Calculated properties

Cu_3 cluster on monolayer MoS₂ (unreacted with the surface) was studied in rev-vdW-DF2 (remark: the same calculation in r2SCAN+rVV10 missed its lab check), where its energy of the heaped or upright form less the flat-lying form equals -0.19 eV.
Within DFT-HSE06, a carbon divacancy in 3C-SiC in No. 216 (3C polytype, charge +1, spin 1/2, about Cs symmetry, nucleus: Si with 2 C at 2.02 Å and 3 Si at 2.38 to 2.63 Å, 2.63 Å from the atom with the most spin) (remark: the isotropic part lacks core polarization) is found to have a ²⁹Si isotropic hyperfine coupling constant of 100 MHz and a ²⁹Si dipolar hyperfine coupling T (A∥ = a_iso + 2T) of -8.63 MHz.